PBEsol predicts that W<sub>6</sub>RuCo (space group No. 200) has a bulk modulus of 316 GPa. HSE06 predicts that NaCdIrH<sub>6</sub> (space group No. 216) has a calculated band gap of 4.57 eV. HSE06 predicts that ordered Ba<sub>0.5</sub>Ca<sub>0.5</sub>Mo<sub>2</sub>O<sub>4</sub> (space group No. 38) (uniaxial strain ε = +2.4% along [001]) has a density of states within about 0.4 eV of the Fermi level of 0.183 states/eV per atom, an energy relative to the unstrained cell of 5.899 meV/atom and a uniaxial stress, positive in tension of 6.779 GPa. HSE06 gives CuAgGa2O4 (space group P2/m) a calculated band gap of 2.07 eV. r2SCAN+rVV10 gives ZrS2 (space group R-3m) a volume of 23.4 Å³/atom. r2SCAN+D3(BJ)-ATM gives V5Mo (space group P-3m1) (+1.2% biaxial strain in the (0001) plane) (remark: doubtful) an energy relative to the unstrained cell of 1.577 meV/atom. PBEsol+DMFT predicts that Ru2PtPd (space group P4/mmm) (on the lattice of Fe2PtPd) has a largest lasting moment of a d shell in the paramagnet of 0.270 μB, a largest instantaneous moment of a d shell of 1.617 μB and a mass enhancement of the quasiparticles of 1.237. MACE-MPA-0 (machine-learned potential) gives Zr<sub>2</sub>PdSb<sub>3</sub> (space group No. 115) a volume of 22.1 Å³/atom.